Computed values

* GaMe3 adsorbed on TiN(111), with a full layer of F in the places of the next N, intact molecule, surface coverage 1.08 nm^-2: r²SCAN+rVV10 (remark: an idealized termination) shortest nonbonded distance from adsorbate Ga to surface F 2.62 Å
* β-Ga2O3 (space group C2/m), Ca on Ga's site next to Cl on O's site, in its lowest form at each charge: DD-r²SCAN (remark: the supercell may bias an open shell's anisotropy; not checked against measurements) lowest principal value of the elastic dipole (positive if it expands the crystal) (charge +1, Fermi level at the valence band top) 23.5 eV, middle principal value of the elastic dipole (positive if it expands the crystal) (charge +1, Fermi level at the valence band top) 28.8 eV, highest principal value of the elastic dipole (positive if it expands the crystal) (charge +1, Fermi level at the valence band top) 34.8 eV
* Co(0001) surface, no adsorbates or surface termination groups, reaction OMe* + H* → MeOH (ligand's removal by adsorbed hydrogen; following MeOH → OMe* + H*), 0.84 nm² surface cell: r²SCAN+rVV10 Bader charge of the reacting O atom at the transition state -1.14 e, Bader charge of the reacting H atom at the transition state 0.22 e
* α-aluminum oxide, complex formed by aluminum-site magnesium and aluminum-site gallium, charge +1, spin 1, about C1 symmetry, nucleus: O with 4 Al at 1.88 to 2.05 Å, 7.2 Å from the atom with the most spin: PBEsol on HSE06 geometries (remark: the sign means little, as η is near 1) quadrupole coupling eQVzz/h of ¹⁷O -1.24 MHz
* normal Al-O bond near the interface of a-Al2O3 on a WSe2 monolayer, 1.8 Å into the amorphous Al2O3 from interface 1, total charge 0, reaction: among the atoms of Al-O + H2, a step that breaks Al-O and H-H and forms Al-H, Al-O and O-H: RPBE (remark: one path at one site in one model; not checked against measurements) energy of the initial state relative to the neutral site alone and H2 in the gas 1.07 eV, energy of the final state relative to the neutral site alone and H2 in the gas 1.48 eV
* amorphous HfO2 on an amorphous SiO2 substrate, Hf atom (bonded to 1 H at 1.90 Å and 6 O at 1.98 to 2.50 Å; bonded to the added H; 3.5 Å into the amorphous HfO2 from the interface) at interstitial H (charge -1; 2.9 Å into the amorphous HfO2 from the interface) in a stack: PBEsol ΔSCF on HSE06 geometries (remark: atoms' shifts narrowly missed their lab check; one small model of the interface; includes a wider rearrangement of the stack; the frozen core made Hf's shifts 21% too large in test molecules) core-level Hf 4f binding-energy shift (relative to the mean line inside the amorphous HfO2 without the defect) -0.42 eV, initial-state part of the Hf 4f shift (relative to the mean line inside the amorphous HfO2 without the defect) -0.34 eV, final-state (screening) part of the Hf 4f shift (relative to the mean line inside the amorphous HfO2 without the defect) -0.08 eV
* gallium(III) arsenide (GaAs) (space group #216), Ti_Ga at the Ga core of the 90° Shockley partial dislocation, Burgers vector 1/6⟨112⟩, line along ⟨110⟩, glide plane (111), core structure: glide set, with the double-period reconstruction, one defect per 16.0 Å of line: HSE06 on r²SCAN geometries (remark: the same calculation in r2SCAN missed its lab check in Si) binding energy to the dislocation (positive if they attract, charge 0) 0.48 eV, binding energy to the dislocation (positive if they attract, charge +1) 0.63 eV
* fluorinated bixbyite In2O3(111), with 10.1 F per nm², recoil ejection of O from the surface, O bonded to 4 In atoms of the slab and 2.36 Å lower than the highest atom, initial velocity along the outward normal, 1.78 nm² supercell, T = 0 K: r²SCAN molecular dynamics (remark: not checked against measurements) outward kinetic energy left to the O once it has escaped (estimated after a recoil of 8.522 eV) 0.24 eV, outward kinetic energy left to the O once it has escaped (estimated after a recoil of 9.911 eV) 1.98 eV
* amorphous gallium zinc oxide with an atomic Ga:Zn ratio of 2:1, O atom (bonded to 3 Ga; 2.77 Å from the defect) at an O vacancy holding one H (charge +1; as H on metal; the missing O was bonded to 2 Ga and 1 Zn; nearest metals Ga at 1.6 Å, Zn at 2.4 Å, Ga at 2.4 Å, Ga at 3.1 Å and Ga at 3.1 Å): r2SCAN (remark: such values missed their lab check; a learned potential made the glass) quadrupole coupling C_Q of ¹⁷O 6.02 MHz, field-gradient asymmetry η 0.11
* added cobalt atom in amorphous silicon oxycarbide with 9% C and no H, +1 charge state, Fermi level at the middle of the gap, averaged over supercells using the most stable site in each: HSE06 on r²SCAN geometries (remark: not checked against measurements; the glass is a bond-switching model) solution energy (against a free Co atom) -1.65 eV
* amorphous gallium zinc oxide with an atomic Ga:Zn ratio of 5:1, Ga atom (bonded to 5 O; 2.52 Å from the defect) at interstitial H (charge -1; as a hydroxyl; nearest metals Ga at 2.2 Å, Zn at 2.5 Å, Ga at 2.5 Å, Ga at 2.7 Å and Ga at 3.1 Å): LAK on r²SCAN geometries (remark: such values missed their lab check; a learned potential made the glass; metals trap two of the electrons; includes a lasting rearrangement of the glass) quadrupole coupling C_Q of ⁷¹Ga -22.6 MHz
* Rh2Si (space group #62), Co2Si prototype, b < a < c setting, pure shear stress on (010) along [001], other strains free to relax: RPBE (remark: the same calculation in r2SCAN missed its lab check; the functionals may not fail in the same way; the crystal gives way abruptly) ideal shear strength (first peak of the true stress) 8.98 GPa
* monoclinic hafnia, complex formed by oxygen-site sulfur and hafnium-site lanthanum, charge state +1, at the O site coordinated by 3 Hf at 2.04–2.14 Å: r2SCAN Bader charge of O (one atom 4.1 Å from the defect's centre) -1.28 e, Bader charge of Hf (one atom 4.3 Å from the defect's centre) 2.64 e, Bader charge of O (one atom 4.3 Å from the defect's centre) -1.34 e, Bader charge of O (one atom 4.5 Å from the defect's centre) -1.33 e, Bader charge of O (one atom 5.1 Å from the defect's centre) -1.34 e
* oxygen vacancy with an added chlorine atom near the interface of amorphous HfO2 deposited on monolayer WSe2, distance from interface 1 into the amorphous HfO2: 2.0 Å: HSE06+D3(BJ) (remark: one site in one model; shallow levels aren't counted) stable charge across the gap of monolayer WSe2 1 e
* a-In–Ga–Zn–O with cation ratio In:Ga:Zn = 1:1:4, Zn atom (bonded to 4 O; 3.56 Å from the defect) at an O vacancy with one H 3.4 Å away (charge -1; as H on metal; the missing O was bonded to 1 Ga and 2 Zn; the metals nearest to the vacant site are Zn at 1.6 Å, Zn at 1.7 Å, Zn at 2.1 Å, Zn at 2.2 Å and Zn at 3.3 Å): r2SCAN (remark: such values missed their lab check; a learned potential made the glass; it may ionize in a larger cell; metals trap two of the electrons, and in HSE06 such forms are almost never as stable as charge +1; includes a lasting rearrangement of the glass) quadrupole coupling C_Q of ⁶⁷Zn 13.9 MHz, field-gradient asymmetry η 0.73
* [Co(C6H8N3O2)(H2O)3]⁺(aq), octahedral, quartet, ligand bound by 1 amine N, 1 carboxyl O and 1 ring N, protonated at ring N; ligand, in any protonation state: L-histidinate: B3LYP-D4/C-PCM with no outer waters bond length from Co to the ligand's carboxyl O 2.090 Å, bond length from Co to the ligand's ring N 2.093 Å, bond length from Co to the ligand's amine N 2.139 Å, shortest bond length from Co to water 2.143 Å, longest bond length from Co to water 2.204 Å
* amorphous In-Ga oxide (In:Ga = 1:2), O atom (bonded to 2 In and 1 Ga at 1.88 to 2.19 Å), defect-free, quenched sample 7: LAK on r²SCAN geometries (remark: such values missed their lab check; a learned potential made the glass) quadrupole coupling C_Q of ¹⁷O 4.11 MHz
* polar Pca2₁ ZrO2 with cation-site fractions of 9.38% La and 9.38% V, 0 GPa, one Zr26La3V3O64 quasirandom supercell, spatially uniform +P to −P switching, cross-plane oxygen motion through Pbcm: HSE06 on r²SCAN+rVV10 geometries (remark: not checked against measurements; the polar phase is strongly distorted) switching barrier 136.1 meV per formula unit
* single Sr adatom on suspended single-layer 1H-MoS2 in which one vertical S pair is replaced by O, at the saddle point for penetration through the sheet: r²SCAN+rVV10 shortest Sr-S distance 2.99 Å, deformation energy of the sheet 7.66 eV
* gaseous Co(CO)3, name: tricarbonylcobalt: binary-encounter-Bethe (BEB) theory on G0W0 levels//ωB97X-D3(BJ) (remark: not checked against measurements) total electron-impact ionization cross section at 8 eV 0.0252 Å², total electron-impact ionization cross section at 10 eV 0.374 Å², total electron-impact ionization cross section at 12 eV 0.873 Å², total electron-impact ionization cross section at 15 eV 1.54 Å², total electron-impact ionization cross section at 20 eV 3.64 Å², total electron-impact ionization cross section at 30 eV 7.49 Å²
* (111) surface of copper, initially bare, with 1.5 oxygen atoms added per square nanometer, recoil ejection of Cu from the surface, θ = 0° kick along the outward normal to Cu, 6.243 eV, anchored by 9 Cu-Cu and 1 Cu-O bonds, 1.09 Å below the highest atom, 0.66 nm² cell, 0 K, single trajectory: r²SCAN molecular dynamics gain in potential energy (at 13.57 fs) 0.47 eV, gain in potential energy (at 24.73 fs) 0.70 eV, gain in potential energy (at 38.92 fs) 1.74 eV, gain in potential energy (at 54.69 fs) 2.78 eV, gain in potential energy (at 69.46 fs) 3.51 eV, gain in potential energy (at 90.45 fs) 4.20 eV
* one nitrogen atom introduced into the amorphous Ta4N structure, in one cell, highest saddle point of the easiest endless diffusion path, with Ta neighbours at 1.98, 1.99, 2.04 and 2.08 Å, ZPE neglected: RPBE on rescaled r²SCAN geometries (remark: not checked against measurements; exchange with the host's own atoms wasn't searched, and may be easier; for H in metallic glasses such barriers are mostly above the measured ones; a learned potential made the glass) activation energy of permeation (per atom, from N2 gas) 0.14 eV, activation energy of diffusion 2.24 eV
* the reaction CH2C(O)CHC(O)O* → CH2C(O)CHCO* + O* on Pt(111): harmonic transition-state theory on RPBE//rev-vdW-DF2 log10 of the forward rate constant in s⁻¹ (200 °C) -2.9, log10 of the forward rate constant in s⁻¹ (300 °C) -0.1, log10 of the forward rate constant in s⁻¹ (400 °C) 1.8, log10 of the backward rate constant in s⁻¹ (300 °C, per site at unit coverages) 2.9
* C diffusion along the coincidence interface of Cu(111) with Ti(0001), matched at 4:3 surface cells, rotated by 30°, Ti strained by -0.6% and -0.6%: RPBE (remark: the same calculation in r2SCAN missed its lab check; an idealized interface; the defect probably lies lower away from the interface) energy of the interstitial C above the most stable state of C there 0.00 eV